Within DFT-PBEsol, the (111) face of tetragonal Mo5 Re4 Ti2 W3 (space group P4/mmm) is found to have a surface energy of 3.41 J/m2.
The (0001) surface of NiPd2GaTe2 (space group P63/mmc) (no spin) was studied in DFT-r2SCAN, where its surface energy equals 0.09 J/m2.
The (211) face of cubic N1 Nb4 O3 (space group Pm-3m) was studied in DFT-r2SCAN (remark: perhaps lowered by a distortion), where its surface energy equals 0.19 J/m2.
The (0001) face of hexagonal Ba1 Be3 O4 (space group P-62c) was studied in DFT-r2SCAN, where its surface energy equals 0.76 J/m2.
Within r2SCAN+rVV10, the (101) face of orthorhombic Ca1 Co2 Ni1 O6 (space group Pnma) is found to have a surface energy of 1.59 J/m2.
The (100) face of cubic Na1 Nb1 O6 Sb2 (space group Pa-3) was studied in r2SCAN+U, where its surface energy equals 0.65 J/m2.
The (10-11) surface of Ti2Be17 (space group R-3m) was studied in DFT-r2SCAN, where its surface energy equals 2.71 J/m2.
The (012) face of orthorhombic Cs2 Mg1 Pb1 Te4 (space group Fddd) was studied in r2SCAN+rVV10, where its surface energy equals 0.18 J/m2.
Within DFT-r2SCAN, the (102) face of orthorhombic B1 F7 S1 (space group Pnma) is found to have a surface energy of 0.07 J/m2.
Within DFT-r2SCAN, the (010) face of orthorhombic C40 Si39 Ti1 (space group Pmm2) is found to have a surface energy of 2.95 J/m2.
The (111) surface of LiIn2S4 (space group Fd-3m) was studied in DFT-r2SCAN, where its surface energy equals 0.16 J/m2.
The (113) surface of TaNbNi6 (space group P4/mmm) (no spin) was studied in DFT-r2SCAN, where its surface energy equals 2.69 J/m2.
The (112) face of tetragonal Ca1 Hg1 Mg4 Si1 (space group P4/mmm) was studied in DFT-r2SCAN, where its surface energy equals 0.51 J/m2.
The (121) surface of LiAgBi2O4 (space group Iba2) was studied in r2SCAN+rVV10, where its surface energy equals 0.77 J/m2.
Within DFT-r2SCAN, the (0001) face of trigonal Hf2CH2 (space group P-3m1) is found to have a surface energy of 1.23 J/m2.
Within r2SCAN+rVV10, the (331) face of half-Heusler LiInSi (remark: perhaps lowered by a distortion) is found to have a surface energy of 0.74 J/m2.